Simulation summary

1. clean (10-10)-oriented AlN surface, surface Al atom (bonded to 3 N, and to N of the adsorbate; 0.1 Å above the adsorbate-free surface's top heavy atom) beside reacted HfCp(NMe2)3 (split into C9H17HfN2 (on Al and N) and C2H6N (on Al)), coverage 0.59 per nm²: PBEsol ΔSCF on r2SCAN+rVV10 geometries (remark: its lab check passed, but had no case like this; other products may be lower) Al 2p3/2 BE shift from the substrate signal -0.27 eV